formula  case  functional  remark  result
aqueous-phase oxidation of InCl2(H2O)-PH2 (a model cluster for InP) with H2O2 at the In-P bond  stepwise oxidation mechanism, 3 additional explicit waters, etchant concentration 1 mol/L  r2SCAN-D4/SMD//B3LYP-D4  this method missed its lab check; the change with temperature is unreliable; the metal has fewer neighbors than in many solids, so may react far more easily than its film; the metal may hold too few waters; ωB97M-V's barriers on metals are below measured ones  decadic logarithm of the Eyring–Polanyi rate per bond in s⁻¹ at 80 °C with etchant at 1 mol dm⁻³ 0.9
aqueous Si–N hydrolysis (cluster: Si(NH2)3-N(CH3)2, model for: SiCN, reagent: H2O, assisting species: H3PO4)  3 additional explicit H₂O, etchant at 1 mol L⁻¹, associative reaction path  PBE0-D3(BJ)/SMD//B3LYP-D4  this method missed its lab check; the change with temperature is unreliable; probably overstates the barrier, as another protonated group would leave first; ωB97M-V's Si-N barriers are far below those from measured etch rates  decadic logarithm of the Eyring–Polanyi rate per bond in s⁻¹ at 80 °C with etchant at 1 mol dm⁻³ 1.0; decadic logarithm of the Eyring–Polanyi rate per bond in s⁻¹ at 160 °C with etchant at 1 mol dm⁻³ 3.4
oxidation of the Ge–H bond in the SiGe cluster model Ge(SiH3)2(OH)–H by H2O2 in aqueous solution  3 additional explicit water molecules, 1 M etchant, single-step oxidation  LC-ωPBE-D3(BJ)/SMD//B3LYP-D4  this method missed its lab check; the change with temperature is unreliable; B3LYP-D4 and ωB97M-V disagree, so the saddle may be misplaced; ωB97M-V's barriers for Ge and SiGe are far above those from measured etch rates  decadic logarithm of the Eyring–Polanyi rate per bond in s⁻¹ at 80 °C with etchant at 1 mol dm⁻³ -15.0
Si–C bond cleavage in the SiC or SiCO cluster model SiF3-CH(SiH3)2 by OH⁻ in aqueous solution  3 additional explicit H₂O, etchant at 1 mol L⁻¹, associative reaction path  PBE0-D3(BJ)/SMD//B3LYP-D4  this method missed its lab check; the change with temperature is unreliable  decadic logarithm of the Eyring–Polanyi rate per bond in s⁻¹ at 80 °C with etchant at 1 mol dm⁻³ -5.1
Zr-N cleavage by F⁻(aq) in Zr(OH)3-NH2 (oxidized Zr nitride surface, cluster model)  1 M etchant, 3 more waters treated explicitly, bond from the metal to the incoming group forms first  DLPNO-CCSD(T)/CBS//B3LYP-D4 plus ωB97M-V/SMD solvation  this method missed its lab check; the change with temperature is unreliable; the metal has fewer neighbors than in many solids, so may react far more easily than its film; the metal may hold too few waters; ωB97M-V's barriers on metals are below measured ones  decadic logarithm of the Eyring–Polanyi rate per bond in s⁻¹ at 80 °C with etchant at 1 mol dm⁻³ 6.4
HCl-induced Hf–N bond rupture in the oxidized hafnium nitride surface model Hf(OH)3-NHHf(OH)3 under aqueous conditions  with 3 extra waters treated explicitly, 1 mol L⁻¹ preassembled etchant, metal first coordinates the incoming group  r2SCAN-D4/SMD//B3LYP-D4  this method missed its lab check; the change with temperature is unreliable; the metal has fewer neighbors than in many solids, so may react far more easily than its film; the metal may hold too few waters; ωB97M-V's barriers on metals are below measured ones; forms with a further bridge, which can be much lower, were left out  common logarithm of the transition-state theory (TST) rate per bond per second with 1 molar pre-associated etchant at 80 °C 4.4
aqueous cleavage of the Si-O bond of Si(OH)-O at a corner of the cage Si4O6, whose other corners bear H (a cluster model of SiO2) by HF  3 additional explicit H₂O, etchant at 1 mol L⁻¹, associative reaction path  ωB97M-V/C-PCM//B3LYP-D4  this method missed its lab check; the change with temperature is unreliable  decadic logarithm of the Eyring–Polanyi rate per bond in s⁻¹ at 80 °C with etchant at 1 mol dm⁻³ 4.0
aqueous oxidation of the Si-Si bond of Si(OH)-Si at a corner of a ten-atom cage cut from silicon and capped with H, as on a (111) face (a cluster model of silicon) by peracetic acid  stepwise oxidation mechanism, 3 additional explicit waters, etchant concentration 1 mol/L  r2SCAN-D4/SMD//B3LYP-D4  this method missed its lab check; the change with temperature is unreliable  decadic logarithm of the Eyring–Polanyi rate per bond in s⁻¹ at 80 °C with etchant at 1 mol dm⁻³ 1.5
aqueous oxidation of the Si-Si bond of SiH(OH)-SiH2 in the ring SiH(OH)(SiH2)4 (a cluster model of amorphous silicon) by HO2⁻  stepwise oxidation mechanism, 3 additional explicit waters, etchant concentration 1 mol/L  PBE0-D3(BJ)/SMD//B3LYP-D4  this method missed its lab check; the change with temperature is unreliable  decadic logarithm of the Eyring–Polanyi rate per bond in s⁻¹ at 80 °C with etchant at 1 mol dm⁻³ 7.7
the aqueous cleavage of the Si-F bond of Si(SiH3)3-F (a cluster model of silicon after a halogen's etch) by acid hydrolysis with H3O⁺  3 further explicit waters, etchant at 1 mol/L, direct path with no adduct  PBE0-D3(BJ)/SMD//B3LYP-D4  this method missed its lab check; the change with temperature is unreliable; a structure keeps a stray imaginary mode; rough, as its top isn't a saddle; probably too high, as the hydronium must stay beside the bond  decadic logarithm of the Eyring–Polanyi rate per bond in s⁻¹ at 80 °C with etchant at 1 mol dm⁻³ -1.8; decadic logarithm of the Eyring–Polanyi rate per bond in s⁻¹ at 160 °C with etchant at 1 mol dm⁻³ -0.8
aqueous cleavage of the Si-N bond of Si(NH2)3-NH2 (a cluster model of silicon nitride) by HO2⁻ (keeping its O-O bond)  3 additional explicit H₂O, etchant at 1 mol L⁻¹, associative reaction path  DLPNO-CCSD(T)/CBS//B3LYP-D4 plus ωB97M-V/SMD solvation  this method missed its lab check; the change with temperature is unreliable; ωB97M-V's Si-N barriers are far below those from measured etch rates  decadic logarithm of the Eyring–Polanyi rate per bond in s⁻¹ at 80 °C with etchant at 1 mol dm⁻³ 3.6
aqueous cleavage of the B-N bond of B(OH)2-NHBH2 (a cluster model of boron nitride) by HF with H3O⁺  microsolvated by 3 additional H2O, c(preassociated etchant) = 1 mol/L, associative path  DLPNO-CCSD(T)/CBS//B3LYP-D4 plus ωB97M-V/SMD solvation  this method missed its lab check; the change with temperature is unreliable  common logarithm of the transition-state theory (TST) rate per bond per second with 1 molar pre-associated etchant at 80 °C 1.7
reaction of aqueous HF plus H3O⁺ that breaks the Zr–N bond in a Zr(OH)3-NHZr(OH)3 cluster representing the oxidized surface of zirconium nitride  with 3 extra waters treated explicitly, 1 mol L⁻¹ preassembled etchant, metal first coordinates the incoming group  ωB97M-V/C-PCM//B3LYP-D4  this method missed its lab check; the change with temperature is unreliable; rough, as its top isn't a saddle; the metal has fewer neighbors than in many solids, so may react far more easily than its film; the metal may hold too few waters; ωB97M-V's barriers on metals are below measured ones; forms with a further bridge, which can be much lower, were left out  common logarithm of the transition-state theory (TST) rate per bond per second with 1 molar pre-associated etchant at 80 °C 2.9
aqueous oxidation of the Si-H bond of Si(SiH3)3-H (a cluster model of silicon) by peracetic acid with HF  extra explicit H2O: 3, etchant: 1 M and preassociated, oxidation: single-step  LC-ωPBE-D3(BJ)/SMD//B3LYP-D4  this method missed its lab check; the change with temperature is unreliable; B3LYP-D4 and ωB97M-V disagree, so the saddle may be misplaced  common logarithm of the transition-state theory (TST) rate per bond per second with 1 molar pre-associated etchant at 80 °C -11.7
the aqueous cleavage of the Si-N bond of Si(OH)3-N(SiH3)2 (a cluster model of silicon nitride) by HCl  3 further explicit waters, etchant at 1 mol/L, its parts already together, direct path with no adduct  LC-ωPBE-D3(BJ)/SMD//B3LYP-D4  this method missed its lab check; the change with temperature is unreliable; ωB97M-V's Si-N barriers are far below those from measured etch rates  common logarithm of the transition-state theory (TST) rate per bond per second with 1 molar pre-associated etchant at 80 °C 2.7
Si–C bond cleavage in the SiC or SiCO cluster model Si(CH2SiH3)2(OH)-CH2SiH3 by HF2⁻ in aqueous solution  3 additional explicit H₂O, etchant at 1 mol L⁻¹, associative reaction path  r2SCAN-D4/SMD//B3LYP-D4  this method missed its lab check; the change with temperature is unreliable  decadic logarithm of the Eyring–Polanyi rate per bond in s⁻¹ at 80 °C with etchant at 1 mol dm⁻³ -10.5
reaction SiH2F-SiH3 + HF (Si-Si cleavage, aqueous, Si cluster model)  3 additional explicit H₂O, etchant at 1 mol L⁻¹, associative reaction path  ωB97M-V/C-PCM//B3LYP-D4  this method missed its lab check; the change with temperature is unreliable  decadic logarithm of the Eyring–Polanyi rate per bond in s⁻¹ at 80 °C with etchant at 1 mol dm⁻³ -2.7
the aqueous cleavage of the Si-Si bond of Si(OH)3-SiH3 (a cluster model of silicon) by water  2 further explicit waters, in pure water, associative path  r2SCAN-D4/SMD//B3LYP-D4  this method missed its lab check; the change with temperature is unreliable  log10 of the Eyring rate constant per bond (s⁻¹) in pure water at 80 °C -1.3; log10 of the Eyring rate constant per bond (s⁻¹) in pure water at 160 °C -0.1
reaction of the OH⁻ anion with GeCl(OH)2–OGeH3 (model compound for GeO2) that cleaves the Ge–O linkage in water  3 additional explicit H₂O, etchant at 1 mol L⁻¹, associative reaction path  r2SCAN-D4/SMD//B3LYP-D4  this method missed its lab check; the change with temperature is unreliable  decadic logarithm of the Eyring–Polanyi rate per bond in s⁻¹ at 80 °C with etchant at 1 mol dm⁻³ 4.5
attack of H3PO4(aq) that breaks the Si–N bond of Si(NH2)2(OH)-NHSiH3 (a cluster representing silicon nitride)  3 additional explicit H₂O, etchant at 1 mol L⁻¹, associative reaction path  LC-ωPBE-D3(BJ)/SMD//B3LYP-D4  this method missed its lab check; the change with temperature is unreliable; probably overstates the barrier, as another protonated group would leave first; ωB97M-V's Si-N barriers are far below those from measured etch rates  decadic logarithm of the Eyring–Polanyi rate per bond in s⁻¹ at 80 °C with etchant at 1 mol dm⁻³ 4.9; decadic logarithm of the Eyring–Polanyi rate per bond in s⁻¹ at 160 °C with etchant at 1 mol dm⁻³ 6.3
the aqueous cleavage of the Ge-Ge bond of GeH2(GeH3)-GeH3 (a cluster model of germanium) by two HF  3 further explicit waters, etchant at 1 mol/L, its parts already together, direct path with no adduct  ωB97M-V/C-PCM//B3LYP-D4  this method missed its lab check; the change with temperature is unreliable; ωB97M-V's barriers for Ge and SiGe are far above those from measured etch rates  common logarithm of the transition-state theory (TST) rate per bond per second with 1 molar pre-associated etchant at 80 °C -15.2
aqueous-phase Si–H scission by HF2⁻ in the SiH2(SiH3)-H cluster model of Si  3 additional explicit H₂O, etchant at 1 mol L⁻¹, associative reaction path  ωB97M-V/C-PCM//B3LYP-D4  this method missed its lab check; the change with temperature is unreliable  decadic logarithm of the Eyring–Polanyi rate per bond in s⁻¹ at 80 °C with etchant at 1 mol dm⁻³ 0.3
the aqueous oxidation of the In-P bond of In(OH)2(H2O)-PH2 (a cluster model of InP) by H2O2  3 further explicit waters, etchant at 1 mol/L, multistep oxidation  r2SCAN-D4/SMD//B3LYP-D4  this method missed its lab check; the change with temperature is unreliable; the metal has fewer neighbors than in many solids, so may react far more easily than its film; the metal may hold too few waters; ωB97M-V's barriers on metals are below measured ones  decadic logarithm of the Eyring–Polanyi rate per bond in s⁻¹ at 80 °C with etchant at 1 mol dm⁻³ 1.5
aqueous cleavage of the Si-O bond of SiF3-OSi(CH3)3 (a cluster model of a silylated oxide or low-k film) by acid hydrolysis with H3O⁺  3 additional explicit H₂O, etchant at 1 mol L⁻¹, associative reaction path  r2SCAN-D4/SMD//B3LYP-D4  this method missed its lab check; the change with temperature is unreliable  decadic logarithm of the Eyring–Polanyi rate per bond in s⁻¹ at 80 °C with etchant at 1 mol dm⁻³ 0.5; decadic logarithm of the Eyring–Polanyi rate per bond in s⁻¹ at 160 °C with etchant at 1 mol dm⁻³ 0.7